## (20-21) Zr3N surface (No. 182)
LDA results
specific surface energy: 2.21 J m⁻²

## (102) NaCu2SbS4 surface (No. 82)
r2SCAN+rVV10 results
remark: may be polar
specific surface energy: 0.44 J m⁻²

## (010) CdZn3Ga4Sb4Te4 surface (No. 8)
r2SCAN+rVV10 results
specific surface energy: 0.67 J m⁻²

## (001) Hf6PtC4Cl3 surface (No. 12)
r²SCAN results
specific surface energy: 0.14 J m⁻²

## (001) Cu2NiAl surface (No. 51), spin polarisation off
r²SCAN results
specific surface energy: 1.63 J m⁻²

## (113) Li8Ca5MgSi4N12 surface (No. 12)
r²SCAN results
specific surface energy: 1.12 J m⁻²

## (110) LiZnBeAlSe4 surface (No. 7)
r2SCAN+rVV10 results
specific surface energy: 0.46 J m⁻²

## (001) CsPb surface (No. 142)
r2SCAN+rVV10 results
specific surface energy: 0.31 J m⁻²

## (011) CdIn3GeN5 surface (No. 20)
r²SCAN results
specific surface energy: 1.55 J m⁻²

## rutile MgF2 (P42/mnm), (110) surface
r²SCAN results
specific surface energy: 0.78 J m⁻²

## (201) ZrPtAu2 surface (No. 59)
r²SCAN results
specific surface energy: 1.33 J m⁻²

## (100) Ga5GeBiAs3 surface (No. 8)
r²SCAN results
specific surface energy: 0.55 J m⁻²

## (21-30) Ti3O surface (No. 180)
r²SCAN results
specific surface energy: 2.25 J m⁻²

## Ta2CN2H2 (R-3m), (0001) surface
r2SCAN+D4 results
specific surface energy: 0.21 J m⁻²

## (10-12) HfZr2C3 surface (No. 164)
r²SCAN results
specific surface energy: 1.77 J m⁻²

## (001) BaW24Al6B24 surface (No. 111)
r²SCAN results
specific surface energy: 0.73 J m⁻²

## (101) SnSe2 surface (No. 10)
r2SCAN+rVV10 results
specific surface energy: 0.19 J m⁻²

## (001) Ta5Re2Pd surface (No. 123)
r²SCAN results
specific surface energy: 3.00 J m⁻²

## (10-11) CaY3CuAu3Si4 surface (No. 194)
r²SCAN results
specific surface energy: 1.19 J m⁻²

## cubic SrTiO3 (Pm-3m), (100) surface
r2SCAN+rVV10 results
specific surface energy: 1.60 J m⁻²

## HgAl2SnSe2S4 (P-4), (001) surface
r2SCAN+rVV10 results
specific surface energy: 0.13 J m⁻²

## KCuZnTe2 (I-4m2), (103) surface
r²SCAN results
specific surface energy: 0.20 J m⁻²

## (102) Ag31CuS16 surface (No. 38)
r²SCAN results
specific surface energy: 0.32 J m⁻²

## (01-12) LiCuGa2O4 surface (No. 164)
r²SCAN results
specific surface energy: 0.89 J m⁻²

## (001) Ta2O5 surface (No. 141)
r²SCAN results
specific surface energy: 0.89 J m⁻²

## (130) Al2AsP surface (No. 26)
r²SCAN results
specific surface energy: 0.85 J m⁻²

## (001) Ca8Cd7As6Se6 surface (No. 6)
r2SCAN+rVV10 results
remark: may be polar
specific surface energy: 0.60 J m⁻²

## (10-11) hcp Ag surface
r²SCAN results
specific surface energy: 0.97 J m⁻²
expt.: Ag (Fm-3m): mean surface energy 1.14 J/m² (crystal-vapor)

## (10-14) NaAcTeSe surface (No. 160)
r2SCAN+rVV10 results
specific surface energy: 0.45 J m⁻²

## Mg3Pt5B (P63/mcm), (10-11) surface
r²SCAN results
remark: perhaps lowered by a distortion
specific surface energy: 1.13 J m⁻²

## (01-12) ScReC2 surface (No. 160)
r²SCAN results
specific surface energy: 2.76 J m⁻²

## dhcp La (P63/mmc), (10-10) surface
r²SCAN results
specific surface energy: 0.78 J m⁻²